formula & functional & remark & result \\
\hline
tetragonal Ga₂AsP (100) [zincblende (110)] on orthorhombic Bi₂S₃ (100) & r2SCAN+rVV10 with HSE06 band edges & this method missed its lab check & E_c(Ga₂AsP) - E_c(Bi₂S₃) 1.64 eV \\
trigonal Ge₂Sb₂Te₅ (0001) on cubic PbSe (111) & r2SCAN+rVV10 with HSE06 band edges & this method missed its lab check & E_c(Ge₂Sb₂Te₅) - E_c(PbSe) -0.23 eV \\